Calculated properties

r²SCAN predicts that hexagonal Dy3Co11B4 (P6/mmm, hexagonal) (remark: 4f levels left out) has a computed electronic band gap of 0.00 eV.
HSE06 gives monoclinic KTl2In3Br6 (C2/m, monoclinic) a computed electronic band gap of 2.38 eV.
HSE06 predicts that orthorhombic Rb2BaIrO5 (Immm, orthorhombic) has a computed electronic band gap of 1.91 eV.
r²SCAN predicts that trigonal Cs3AcSb2O8 (P-3m1, trigonal) has a computed electronic band gap of 3.51 eV.
GW (G0W0@r²SCAN) predicts that orthorhombic Mg2MnSe3 (Imm2, orthorhombic) has a computed electronic band gap of 3.92 eV.
r²SCAN predicts that tetragonal Ca2Pd4GeSb3 (P-4m2, tetragonal) has a computed electronic band gap of 0.00 eV.
r²SCAN+rVV10 predicts that monoclinic Cs2Ce2PuSe6 (C2/m, monoclinic) has a computed electronic band gap of 0.00 eV.
HSE06 predicts that trigonal RaTiTeO6 (P-31c, trigonal) has a computed electronic band gap of 4.06 eV.
HSE06 predicts that monoclinic Rb2KLaCl6 (P21/c, monoclinic) has a computed electronic band gap of 6.88 eV.
r²SCAN gives monoclinic NiAl4 (C2/c, monoclinic) a computed electronic band gap of 0.00 eV.
HSE06 predicts that monoclinic C16H13Cl2N3S (C2/c, monoclinic) has a computed electronic band gap of 2.72 eV.
HSE06 predicts that Cs2LiGaCl6 (P-3m1) has a computed electronic band gap of 4.91 eV.
r²SCAN gives Ir11Zn6B5 (Pmm2) a computed electronic band gap of 0.00 eV.
HSE06 predicts that GeO (Pca21) has a computed electronic band gap of 2.71 eV.
HSE06 gives trigonal Rb3Ag2CdCl9 (P-3m1, trigonal) a computed electronic band gap of 0.00 eV.
HSE06 gives tetragonal Ce2Ni3OsSi4 (P-4m2, tetragonal) a computed electronic band gap of 0.00 eV.
r²SCAN gives orthorhombic La2Ru2Al (Cmce, orthorhombic) a computed electronic band gap of 0.00 eV.
HSE06 gives orthorhombic FrCuPuSe3 (Cmcm, orthorhombic) a computed electronic band gap of 0.97 eV.
r²SCAN predicts that rhombohedral AgIn2S3Cl (R-3m, rhombohedral) has a computed electronic band gap of 1.40 eV.
r²SCAN+U predicts that monoclinic NaMn3V4O12 (C2/m, monoclinic) has a computed electronic band gap of 0.00 eV.
r²SCAN predicts that RhIr3Si2 (Pmc21) has a computed electronic band gap of 0.00 eV.
HSE06 predicts that monoclinic AgHg2InS4 (Cm, monoclinic) has a computed electronic band gap of 0.69 eV.
r²SCAN+U+rVV10 predicts that monoclinic Fe2ScCl8 (Cm, monoclinic) has a computed electronic band gap of 1.09 eV.
HSE06 gives monoclinic Cs2HgZn2Se4 (C2/m, monoclinic) a computed electronic band gap of 1.69 eV.
HSE06 predicts that triclinic C12H11ClN4O4 (P-1, triclinic) has a computed electronic band gap of 2.79 eV.
HSE06 gives tetragonal ScAu3 (I4/mmm, tetragonal) a computed electronic band gap of 0.00 eV.
r²SCAN gives Mg5Ni4Cu (P4/mmm) a computed electronic band gap of 0.00 eV.
r²SCAN predicts that orthorhombic CeP6N12H4 (Fmm2, orthorhombic) has a computed electronic band gap of 0.00 eV.
HSE06 gives tetragonal CaPtAu2 (P4/mmm, tetragonal) a computed electronic band gap of 0.00 eV.
HSE06 predicts that tetragonal AgBiCu2F8 (I422, tetragonal) has a computed electronic band gap of 3.92 eV.
r²SCAN+rVV10 gives tetragonal LaYBi (I4/mmm, tetragonal) a computed electronic band gap of 0.00 eV.
r²SCAN+rVV10 gives rhombohedral Rb4La3YS8 (R-3m, rhombohedral) a computed electronic band gap of 2.80 eV.